compound	symmetry	method	highest phonon frequency [cm-1]	highest longitudinal phonon frequency at gamma [cm-1]	mean phonon frequency [cm-1]	Debye temperature of the mean phonon frequency [K]	widest phonon gap [cm-1]	zero point energy [meV/atom]
Cl4STl6	P4/mnc	r²SCAN+rVV10	246	242	82	157	27	15.2